formula	space group	case	method	remark	result
wet-etch step in which aqueous F⁻ breaks the Ge-O bond of the GeO2 cluster model Ge(OH)3-OGe(OH)3	-	6 further explicit waters, etchant at 1 mol/L, associative path	B3LYP-D4/C-PCM	this method missed its lab check	ΔG at 25 °C from the lower to the upper of the two points defining the ωB97M-V barrier 45.6 kJ mol⁻¹
Cl2 on amorphous HfO2 (6.7 F per nm²)	-	coverage 0.84 per nm², intact	ωB97M-V//r2SCAN+rVV10	not checked against measurements; one small patch, and a learned potential made the glass; the surface is metastable, as it has a lower form	E_slab+ads − E_slab − E_ads,free -0.59 eV
dissociation of [Bi(C2H3O2)(H2O)6]²⁺ into [Bi(C2H3O2)(OH)(H2O)4]⁺, H2O and H⁺ in water	-	ligand, in any protonation state: acetate	ωB97M-V/C-PCM//B3LYP-D4 with no outer waters and a literature proton hydration energy	the same calculation in ωB97M-V/SMD missed its lab check	pK_a at 25 °C -3.1
TaSi2 (tantalum disilicide)	P6_222	silicon-site vanadium, rich limits set by the pure elements or spontaneous vacancies, ignoring other compounds	RPBE on r2SCAN geometries	not checked against measurements	solution energy of V under Ta-rich conditions, relative to bulk V 0.58 eV; solution energy of V under Si-rich conditions, relative to bulk V 1.25 eV
bixbyite In2O3	Ia-3	Hf on In's site next to a vacancy of O, on the In site with 6 O neighbours at a mean 2.19 Å, net spin 0 μB at charge +3 and 1 μB at charge +2	DFT (r2SCAN)	the pair isn't bound at some charges; the host also self-traps holes; from an extrapolated curve; such barriers missed their lab check, and real ones can be far lower	hole capture barrier from Marcus theory (initial charge state +2) 0.49 eV
a-InGaO (In:Ga = 1:1)	-	O atom (bonded to 3 In; 3.36 Å from the defect) at an O vacancy (charge +2; the missing O was bonded to 1 In and 2 Ga; nearest metals In at 2.4 Å, Ga at 2.9 Å, In at 3.3 Å, Ga at 3.4 Å and Ga at 3.5 Å)	HSE06 on r2SCAN geometries	such values missed their lab check; a learned potential made the glass; includes a lasting rearrangement of the glass	¹⁷O quadrupolar coupling constant C_Q 5.40 MHz
a-Si3N4 with 4.3 NH2 sites and 4.3 NH sites per nm² of surface	-	C atom (in a molecule with no bond to the surface; bonded to 2 H, O and C) of intact adsorbed EtOH, coverage 0.86 per nm²	r2SCAN on r2SCAN+rVV10 geometries	one small patch, and a learned potential made the glass; the surface is metastable, as it has a lower form	Bader charge on C in the ground state 0.56 e; Bader charge on C in the core-hole state, including the charge of the hole -0.56 e; Bader electrons gained by the adsorbate upon core-hole creation (overestimates the charge transfer) 0.08
diamond (Fd-3m) with Ga on 3.12% of the C sites (5.5×10²¹ cm⁻³)	-	periodic array of neutral dopants, at the undoped r2SCAN lattice, no spin-orbit coupling	DFT (r2SCAN)	not checked against measurements; its carriers are neither clearly free nor bound; the valence band edge is ill-defined	⟨E⟩ of the Ga p level in the valence band w.r.t. the valence band top -0.49 eV; bottom of the Ga p level in the valence band (above the valence band edge) -0.76 eV; top of the Ga p level in the valence band above the valence band edge -0.13 eV; filling of the Ga p level in the valence band 100 %; share on Ga of the Ga p level in the valence band 28 %
chd adsorbed on Rh(111) precovered with 1.9 acac per nm²	-	1.57 nm² cell, acac: acetylacetonate, chd: 1,3-cyclohexadiene	r2SCAN+rVV10//rev-vdW-DF2	the same calculation in rev-vdW-DF2 missed its lab check on clean surfaces; the slab's lower magnetic state isn't used; the clean surface's cell may differ in width	change in E_ads with respect to the pristine surface (positive = less strongly bound) 0.36 eV
Si (silicon)	Fd-3m	vacancy-type Frank partial with interstitial C at its core,, Burgers vector 1/3⟨111⟩, line along ⟨110⟩, fault plane (111), core structure: 5/7 ring, with every atom fourfold, one defect per 15.4 Å of line	DFT (r2SCAN)	this method missed its lab check	segregation energy to the dislocation for charge state 0, sign chosen so that positive means attraction 2.58 eV
NiSi2 (nickel disilicide)	Fm-3m	O bound to the Ni vacancy, O next to 2 Si, including the vacancy's formation, O taken from O2 gas, removed Ni referred to the pure element	PBEsol on rescaled r2SCAN geometries	not checked against measurements	heat of solution without zero-point correction 0.37 eV; zero-point-corrected dissolution energy (zero-point term from r²SCAN) 0.41 eV
gaseous SnCl2(SMe2)	-	name: dichloro(dimethyl sulfide)tin	G0W0@ωB97X-D3(BJ)//ωB97X-D3(BJ)	not checked against measurements	ionization energy of occupied level 2, counted from the highest, degenerate levels grouped 10.5 eV; ionization energy of occupied level 3, counted from the highest, degenerate levels grouped 10.9 eV; ionization energy of occupied level 4, counted from the highest, degenerate levels grouped 11.4 eV; ionization energy of occupied level 5, counted from the highest, degenerate levels grouped 12.0 eV; ionization energy of occupied level 6, counted from the highest, degenerate levels grouped 12.8 eV; ionization energy of occupied level 7, counted from the highest, degenerate levels grouped 13.9 eV
reaction intermediate for Zr–O bond cleavage by F⁻ in Zr(OH)3-OZr(OH)3 (ZrO2 cluster model) in aqueous solution	-	6 further explicit waters, etchant at 1 mol/L, a path on which the metal first binds the new group; at this point: with the bond whole and a new group other than water on the metal	B3LYP-D4/C-PCM	-	interatomic distance r(Zr-O) for the bond to the departing group 2.153 Å; zirconium–fluorine distance in the new bond 2.022 Å; angle between the newly formed bond and the leaving-group bond 169 deg
a-GaZnO (Ga:Zn = 2:1)	-	O atom (of a hydroxyl; neighbours Ga at 1.85 Å (which has 4 O), Ga at 1.90 Å (4 O); H at 0.996 Å; 1.0 Å from the defect) at interstitial H (charge -1; as a hydroxyl; nearest metals Ga at 2.4 Å, Ga at 2.4 Å, Ga at 2.6 Å, Ga at 2.9 Å and Ga at 3.0 Å)	r2SCAN ΔSCF	a learned potential made the glass; metals trap two of the electrons; includes a lasting rearrangement of the glass; without the cell's charged background, about 0.2 eV higher per unit of positive charge	core-electron binding energy shift ΔCEBE of O 1s from the O mean in the defect-free film 1.61 eV
step MoF5* + SiH3* → MoF4* + SiH3F* on the Mo/Si-terminated (110) facet of tetragonal MoSi2	-	-	rev-vdW-DF2	this method missed its lab check; a lower path, on which other bonds change too, may exist	reaction barrier referenced to the separately adsorbed reactants 0.75 eV
zinc-blende gallium phosphide	F-43m	phosphorus-site tellurium paired with phosphorus-site nitrogen, charge +1, Cs symmetry	DFT (r2SCAN)	-	⟨d(N–Ga)⟩ (defect N, 4 neighbors, 64-site cell, 1 k-point) 2.058 Å; total magnetic moment (spin contribution) 0 μB
A-type lanthanum oxide	-	hydrogen at an interstitial site paired with lanthanum-site aluminum, charge 0, spin 1/2, about C1 symmetry, nucleus: Al with 4 O at 1.79 to 1.80 Å, part of the defect, 4.08 Å from the atom with the most spin	r2SCAN on HSE06 geometries	this charge is never the stable one; the cell is far too small for this state; the isotropic part lacks core polarization	a_iso(²⁷Al) 11.1 MHz; axial part b of the aluminum-27 hyperfine interaction (A∥ = A_iso + 2b) 0.28 MHz
wurtzite gallium nitride	-	gallium-site manganese paired with nitrogen-site fluorine, charge +1, spin 5/2, about Cs symmetry, nucleus: Ga with 4 N at 1.92 to 1.96 Å, 3.12 Å from the atom with the most spin, mean of 2 alike	PBEsol on HSE06 geometries	-	⁶⁹Ga quadrupole coupling constant -6.11 MHz; net spin within the atom's Voronoi cell 0.011 electrons
gas-phase [Ni(tmeda)Cl2] + NH2 ⟶ [Ni(CH3N(CH3)CH2CHN(CH3)CH3)Cl2] + NH3	-	tmeda: tetramethylethylenediamine	PW6B95-D3(BJ)//ωB97X-D3(BJ)	the same calculation in ωB97M-V missed its lab check on transition metals' reaction enthalpies; spin-contaminated	molar reaction enthalpy ΔrH at T = 298 K -95.1 kJ mol⁻¹
R3m InGaZnO4 with 11.1% of the Ga atoms replaced by Ta (1.4×10²¹ cm⁻³)	-	crystal with Ga and Zn in separate layers, periodic array of neutral dopants, at the undoped r2SCAN lattice, site symmetry m, no spin-orbit coupling	DFT (r2SCAN)	the same calculation in HSE06 missed its lab check; another form is close in energy, and other methods may prefer it	Burstein–Moss shift ΔEBM (undoped host, rigid bands, same electron concentration) 1.882 eV; optical effective mass of the undoped host in the rigid-band approximation at the same electron concentration 0.639 m_e; bare plasma energy for the same number of electrons in the rigid bands of the undoped host 2.42 eV
clean (2×2)-reconstructed GaAs(111)A surface	-	neutral B atom on Ga's site, 1.66 nm² cell	ωB97M-V//r2SCAN+rVV10	r2SCAN+rVV10 missed its lab check	segregation energy from the fifth atomic layer to the top atomic layer (negative if favourable) 0.00 eV; fifth-to-third atomic layer segregation energy ΔE_seg (negative when energetically favored) -0.12 eV
HCOOH adsorbed on Ru(0001) precovered with 1.9 chd per nm²	-	1.59 nm² cell, chd: 1,3-cyclohexadiene	r2SCAN+rVV10//rev-vdW-DF2	the same calculation in rev-vdW-DF2 missed its lab check on clean surfaces; the clean surface's cell may differ in width	change in E_ads with respect to the pristine surface (positive = less strongly bound) 0.22 eV
In at an Mo site in a-Mo2C	-	mean over sites	DFT (r2SCAN)	not checked against measurements; a learned potential made the glass	site-substitution energy against elemental bulk In and Mo 1.49 eV
periclase (magnesium oxide)	-	magnesium-site sodium paired with magnesium-site lithium, in its lowest form at each charge	HSEsol	the pair may not be bound; not checked against measurements	relaxation volume in charge state -2 with the Fermi level at the valence band maximum 7.1 Å³; relaxation volume (charge state -2, electron reservoir at the CBM) -13.2 Å³; (dE_f/dε_∥)_min over orientations, (001) biaxial strain, tension positive, q = -2, EF = E_VBM -113 meV/%; largest (most positive) strain derivative of the formation energy among defect orientations, (001) biaxial tension, charge state -2, Fermi level at the valence band maximum -104 meV/%; strain derivative of the defect formation energy for uniaxial stress along [110] (tensile strain positive), charge state -2, EF at the VBM, minimum over defect orientations -57 meV/%; formation energy change per unit tensile strain under [110] uniaxial stress, highest value over orientations, q = -2, EF at the valence band maximum -48 meV/%
Co on Si's site near the interface of pseudomorphic Si0.75Ge0.25 on Si(001)	-	2.1 Å into the Si0.75Ge0.25 from interface 1, at a site bonded to 4 Si	hybrid DFT (HSE06)	one site in one model; this method missed its lab check	Fermi contact coupling of 59Co at the atom carrying the most spin, charge state -1 -122.7 MHz
H2SO5-induced Ge–Ge bond oxidation in a Ge(GeH3)3-GeH3 cluster modeling elemental Ge under aqueous conditions	-	3 further explicit waters, etchant at 1 mol/L, its parts already together, one-step oxidation	LC-ωPBE-D3(BJ)/SMD//B3LYP-D4	this method missed its lab check; ωB97M-V's barriers for Ge and SiGe are far above those from measured etch rates	Gibbs energy of activation at 25 °C taken as the largest increase from the reactants or any preceding minimum 163.5 kJ mol⁻¹; log₁₀(k_TST/s⁻¹) per bond (25 °C, [preassociated etchant] = 1 M) -15.9
elementary step CH3CH(CH2)OH* + * → CH3C(CH2)OH* + H* on Pt(111)	-	-	rev-vdW-DF2	-	dTS(C-H), breaking bond 1.57 Å; imaginary frequency of the transition state (magnitude, rigid slab) 559 cm⁻¹; net Bader charge of the adsorbate at the transition state 0.30 e; ZPE correction to the forward barrier -0.19 eV
reaction AlH2(Me-amd)* → AlH(Me-amd)* + H* on Al/Cu-terminated η2-CuAl(001) (axes b < c < a)	-	Me-amd: N,N'-dimethylacetamidinate	optB88-vdW//rev-vdW-DF2	the same calculation in rev-vdW-DF2 missed its lab check; the barrier may be too low, as DFT didn't follow the whole path	transition-state energy relative to the adsorbed reactant 0.65 eV; transition-state energy referenced to the vapor-phase reactant -1.85 eV
amorphous SiBCN with 8% H (modelled as Si28B24N54C8H10)	-	reaction Si-C + CH3OH → Si-OCH3 + H-C of one molecule with one Si-C bond, at one 1.9 Å bond picked as typical, with the attacked Si bonded to 3 N and 1 C, and the leaving C to 2 B and 2 Si at angles of 99°, 107° and 119° to the bond	r2SCAN on r2SCAN+rVV10 geometries	not checked against measurements; the glass is a bond-switching model; other bonds change too; this glass's gap and easiest reactions may be those of defects	encounter complex energy relative to the infinitely separated molecule and glass -0.68 eV
Si–O bond cleavage in Si(OH)3-OSi(OH)3 (a cluster model of SiO2) by H3PO4 in aqueous solution	-	4 further explicit waters, etchant at 1 mol/L, an alternative to the lowest path found, associative path	LC-ωPBE-D3(BJ)/SMD//B3LYP-D4	this method missed its lab check	Gibbs energy of activation at 25 °C taken as the largest increase from the reactants or any preceding minimum 69.1 kJ mol⁻¹
Zn at the CSL interface of Ru(0001) with two graphene layers	-	substituting on the most open Ru site, one solute atom per 0.82 nm², matched at 13:16 surface cells, rotated by 13.9°, graphene strained by -1% and -1%	r2SCAN+rVV10	not checked against measurements; an idealized interface, with no sites tried inside the graphene	segregation energy ΔE_seg from a bulk Ru substitutional site (negative if bound) -1.23 eV
reaction Zr(N(CH3)2)* → Zr(CH3NCH2)* + H* on Al-terminated D023-ZrAl3(110)	-	-	r2SCAN+rVV10//rev-vdW-DF2	this method puts whole depositions too far uphill	ΔE_rxn (species adsorbed separately) 0.21 eV